DFT results

r2SCAN predicts that a (1 1 0) slab of InBa2SbSe5 (Cmc2_1) (remark: perhaps lowered by a distortion) has a surface energy of 0.44 J/m².

r2SCAN predicts that a (1 1 2) slab of MgAg2GeO4 (I-4) has a surface energy of 0.89 J/m².

r2SCAN predicts that a (11-20) slab of barium zirconium silicate (BaZrSi3O9) (P-6c2) has a surface energy of 1.45 J/m².

r2SCAN predicts that a (0001) slab of Co8Hf3Sc (R3m) has a surface energy of 2.39 J/m².

r2SCAN predicts that a (2 1 1) slab of Ga2SiTe (I-42d) has a surface energy of 0.72 J/m².

r2SCAN+rVV10 gives the (101) surface of BaMnSe2 (Pnma) a surface energy of 0.55 J/m².

r2SCAN+rVV10 gives a (1 3 0) slab of In11Cu9Se20 (I-4) a surface energy of 0.45 J/m².

r2SCAN+rVV10 predicts that a (1 0 0) slab of TiLa3O (Pm-3m) has a surface energy of 1.04 J/m².